DFT results

Task: estimate the r²SCAN+rVV10 with HSE06 band edges result for cubic CaS(100)/tetragonal ZnSnAs2(100).
Answer: valence band offset ΔE_v (positive if lower in the substrate) -2.23 eV and conduction band offset ΔE_c (positive if lower in the substrate) 0.527 eV

Task: estimate the r²SCAN+rVV10 with HSE06 band edges result for cubic SrS(100)/L-Mg2NF(001).
Answer: valence band offset ΔE_v (positive if lower in the substrate) -0.266 eV and conduction band offset ΔE_c (positive if lower in the substrate) -0.522 eV

Q: What does r²SCAN+rVV10 with HSE06 band edges give for 4H SiC(11-20)/orthorhombic MgSiN2(010)?
A: The valence band offset ΔE_v (positive if lower in the substrate) is 2.00 eV and the conduction band offset ΔE_c (positive if lower in the substrate) is -0.445 eV.

Q: What does r²SCAN+rVV10 with HSE06 band edges give for orthorhombic MoO3(100)/ε-GaSe(0001)?
A: The valence band offset ΔE_v (positive if lower in the substrate) is -2.79 eV and the conduction band offset ΔE_c (positive if lower in the substrate) is -1.36 eV.